InGaAl2Se6 (P-3m1), +1.5% biaxial strain in the (10-10) plane by PBE+D3(BJ) -> lattice constant c 18.61 Å, density 4.954 g/cm³, mean distance to the nearest neighbour 2.524 Å, shortest distance from Al to its first shell of neighbours 2.381 Å, longest distance from Al to its first shell of neighbours 2.451 Å, strain normal to the (10-10) plane -1.608 %
TaRu₂Al (P4/mmm, #123) by SevenNet-l3i5 (machine-learned potential) -> formation energy -0.66 eV/atom